Calculated properties

Formula; System; Method; Remark; Result
Zn2SnO4 (P4122) with F on 6.25% of the O sites (3.1×10²¹ cm⁻³); periodic array of neutral dopants, site beside 3 Zn and 1 Sn, at the undoped r2SCAN lattice, site symmetry 1, no spin-orbit coupling; TASK on r2SCAN geometries; "not checked against measurements; another form is close in energy, and other methods may prefer it"; "shift caused by doping in the lowest of the levels split from the top of the valence band -0.063 eV; spectral weight of the lowest sublevel of the split valence band edge 42 %; doping-induced shift of the second-lowest sublevel of the split valence band edge 0.045 eV; spectral weight of the second-lowest sublevel of the split valence band edge 33 %"
Zn2SnO4 (P4122), with 12.5% of Zn replaced by Ta (3.1 × 10^21 cm^-3); ordered neutral dopants, site CN = 6 (O neighbors), undoped-host lattice (r2SCAN), site sym. 1, w/o SOC; TASK on r2SCAN geometries; "not checked against measurements; its carriers are neither clearly free nor bound"; "ΔE_VBM (doped − undoped, lowest sublevel, maj. spin) -0.235 eV; majority-spin spectral weight of the lowest VBM sublevel 12 %; doping-induced shift of the second-lowest level of the split valence band edge (majority spin) -0.103 eV; majority-spin spectral weight of the second-lowest level of the split valence band edge 17 %; shift on doping of the third-lowest level into which the valence band edge splits, majority spin -0.047 eV; SW of the third-lowest valence-band-edge sublevel, majority spin 31 %"
heavily cadmium-doped silicon (Fd-3m, 3.12% of sites substituted, 1.5×10²¹ cm⁻³); periodic dopants in the neutral charge state, lattice vectors of the r2SCAN-relaxed undoped host, spin-orbit effects omitted; TASK on r2SCAN geometries; "not checked against measurements; its carriers are neither clearly free nor bound; the valence band edge is ill-defined"; "shift caused by doping in the lowest of the levels split from the top of the valence band -0.734 eV; spectral weight of the lowest sublevel of the split valence band edge 30 %; doping-induced shift of the second-lowest sublevel of the split valence band edge 0.622 eV; spectral weight of the second-lowest sublevel of the split valence band edge 65 %"
Zn2SnO4 (P4122), with 25% of Sn replaced by Ge (3.1 × 10^21 cm^-3); periodic dopants in the neutral charge state, lattice vectors of the r2SCAN-relaxed undoped host, spin-orbit effects omitted; LAK on r2SCAN geometries; not checked against measurements; "shift caused by doping in the lowest of the levels split from the top of the valence band -0.021 eV; spectral weight of the lowest sublevel of the split valence band edge 22 %; doping-induced shift of the second-lowest sublevel of the split valence band edge 0.030 eV; spectral weight of the second-lowest sublevel of the split valence band edge 51 %; doping-induced energy shift of the 3rd-lowest sublevel of the split valence band edge 0.088 eV; weight of the third-lowest level split from the VBM 24 %"
Zn2SnO4 (P4122), with 12.5% of Zn replaced by Sb (3.1 × 10^21 cm^-3); ordered neutral dopants, site CN = 4 (O neighbors), undoped-host lattice (r2SCAN), site sym. 2, w/o SOC; r²SCAN; "not checked against measurements; its carriers are neither clearly free nor bound"; "shift caused by doping in the lowest of the levels split from the top of the valence band -0.236 eV; spectral weight of the lowest sublevel of the split valence band edge 24 %; doping-induced shift of the second-lowest sublevel of the split valence band edge -0.177 eV; spectral weight of the second-lowest sublevel of the split valence band edge 7 %; doping-induced energy shift of the 3rd-lowest sublevel of the split valence band edge -0.013 eV; weight of the third-lowest level split from the VBM 11 %"